DFT results

| Compound | Space group | Case | Method | Remark | Result |
|---|---|---|---|---|---|
| Ag2Au | Immm, no. 71 | - | r²SCAN | - | formation energy -0.1 eV/atom |
| BaMg2Sb2 | I4/mmm | neutral Ba vacancy, 45-atom cell | r²SCAN | - | calculated widest gap near the Fermi level 0.783 eV; calculated gap between filled and empty levels 0.000 eV |
| Nb7Hf2C6 | P1, no. 1 | - | HSE | - | density of states within about 0.4 eV of the Fermi level 0.233 states/eV per atom |
| RuSrO3 | C2221, no. 20 | neutral Sr-site vacancy (10-fold site), supercell of 40 atoms | r²SCAN | - | mean outward shift of the defect site's first shell of neighbours 0.061 Å; largest shift of a host atom 0.252 Å |
| AlGaIn2As4 | I-42m, no. 121 | - | r²SCAN | - | lattice constant a 5.875 Å; lattice constant c 11.83 Å |
| A-site-ordered perovskite Mn4Cu3EuO12 | - | Ga substitutional on Mn, 1 out of 8 | r²SCAN | not the ground state | density of states within about 0.4 eV of the Fermi level 0.200 states/eV per atom; spin polarisation near the Fermi level 74.09 %; net spin moment of the cell 40 μB; largest spin moment on one atom 6.219 μB |
| AuKRbP | Ama2, no. 40 | neutral Au antisite on the K site, 32-atom cell, chemical potentials of the pure elements | GGA-PBEsol | - | formation energy 0.7 eV |
| RhCoBaGe2 | I-4m2, no. 119 | (100) facet, t_film = 4.1 Å | optPBE-vdW | - | work function 4.5 eV |